The (010) facet of CdPb2S2Se (P1, no. 1) (film thickness 4.2 Å) was studied in HISS, where its computed electronic band gap equals 2.56 eV.
Cd8Se7Te (Pm, no. 6) was studied in r2SCAN+SOC, where its computed max. energy gap near E_F equals 0.907 eV and its computed E_LUMO − E_HOMO equals 0.907 eV.
Within DFT-r2SCAN, a neutral Cs vacancy defect in double perovskite cesium sodium lanthanum chloride (calculated in a cell of 30 atoms) (remark: doubtful: the moment doesn't fit the electron count, so bands are partly filled on this k-mesh) is found to have a computed max. energy gap near E_F of 5.313 eV and a computed E_LUMO − E_HOMO of 0.000 eV.
Within DFT-PBEsol, a neutral Al-on-Pt antisite defect (8-fold site) in Al4Pt3TiY2 (P-4m2, no. 115) (pure-element reservoirs, 30-atom supercell) is found to have a formation energy of 1.41 eV.
Within r2SCAN+SOC, the (010) facet of Rh6Zr5Sc (Cmmm, no. 65) (film thickness 6.9 Å) is found to have a work function φ of 4.00 eV.
Within EV93, the (010) facet of Ta3O7F (Cmmm, no. 65) (film thickness 16.0 Å) is found to have a computed direct gap E_g,dir of 2.837 eV.
La4Te7 (Cmm2, no. 35) was studied in BEEF-vdW, where its density of electronic states g(E) within roughly 0.4 eV on either side of the Fermi level equals 0.186 states/eV per atom.
Within DFT (LDA), a neutral Hf-on-Nb antisite defect (next to 4 C and 2 N) in Nb2Hf4C3N3 (P2/m, no. 10) (calculated in a cell of 24 atoms) is found to have a density of electronic states g(E) within roughly 0.4 eV on either side of the Fermi level of 0.289 states/eV per atom.
Within DFT-PBEsol, TaIr2 (I41/amd) (remark: without LO-TO splitting) is found to have an ω_max(Γ) of 203 cm-1.
The (101) facet of RhRu4Ti5 (P4/mmm, no. 123) (film thickness 12.0 Å) was studied in BEEF-vdW (remark: doubtful: it includes the strain energy of another functional's geometry), where its specific surface energy equals 2.80 J m-2.
A neutral native Mo interstitial in MoFr2OCl5 (I4mm, no. 107) (calculated in a cell of 36 atoms) was studied in SOGGA, where its net spin magnetization integrated over the cell equals 5.999 μ_B and its highest spin magnetic moment among all atomic sites equals 2.472 μ_B.
The (001) facet of NiRhY4 (C2/c, no. 15) (film thickness 10.1 Å) was studied in r2SCAN+rVV10, where its specific surface energy equals 1.23 J m-2.
Within DFT-HSE06, a Mn-for-Mg substitution in FeMg2O4 (I41/amd, no. 141) (substituted fraction x = 1/8) is found to have a density of electronic states g(E) within roughly 0.4 eV on either side of the Fermi level of 0.013 states/eV per atom, a net spin magnetization integrated over the cell of 21 μ_B and a highest spin magnetic moment among all atomic sites of 3.982 μ_B.
Hf3Nb3B4 (Amm2) was studied in mBEEF, where its heat of formation equals -0.55 eV per atom.
Within DFT-HSE06, the (11-20) facet of strontium hexafluorotitanate (R-3m, no. 166) (film thickness 3.6 Å) is found to have a computed direct gap E_g,dir of 7.003 eV.
Hf2CrB6 (P6/mmm) was studied in DFT-PBEsol, where its lattice parameter a equals 5.317 Å, its c-axis length equals 3.348 Å, its ρ equals 9.600 g/cm³, its average nearest-neighbor distance ⟨d_NN⟩ equals 1.976 Å and its minimum nearest-neighbour distance equals 1.745 Å.